Computed values

With HSE, we obtain for ordered Hg0.5Zn0.5S0.25Te0.75(010) in No. 8 (4.3 Å thin film) a calculated bandgap of 2.86 eV.

Calculations on the (100) surface of SrPdAgSi2 in I-4m2 (8.7 Å film) with GGA-PBEsol yield a surface energy per unit area of 1.11 J m-2.

Calculations on a substitutional Se impurity at the P site (site 2 of 2) in In8N3P2As3 in No. 6 (1 of 4 replaced) with optB86b-vdW (remark: doubtful: it includes the strain energy of another functional's geometry) yield an energy of substitution of -0.94 eV.

Calculations on ordered In0.2Ga0.2Al0.6Sb in No. 44 with GGA-PBEsol yield an enthalpy of formation of -0.10 eV per atom.

Calculations on MnVFe16Pd6 in Fmmm with GGA-PBEsol (remark: doubtful) yield an enthalpy of formation of 0.09 eV per atom.

Calculations on a substitutional Zn impurity at the Pd site (11-fold site) in Ca2Pd6Ga in No. 12 (1 of 24 replaced) with r2SCAN+SOC yield a DOS near EF (about ±0.4 eV) of 0.332 states/eV per atom.

With r²SCAN, we obtain for a neutral Na-on-Mg antisite in KNaMg2P2 in P4mm (24-atom cell, from the pure elements) a defect formation energy of 1.91 eV.

Calculations on YFe4Ge2 in P42/mnm with HSE yield a total magnetic moment per atom of 1.48 μ_B/atom.